amorphous Hf33Al24La23Y20 oxynitride with 35% N by r2SCAN+rVV10 (remark: a learned potential made the glass) => density 6.588 g/cm³, Young's modulus 108.824 GPa, mean coordination of the cations 5.538, mean bond length 2.211 Å, formation energy -2.878 eV/atom
amorphous Al57Si23Mg20 oxide by r2SCAN+rVV10 (remark: a learned potential made the glass) => density 2.90 g/cm³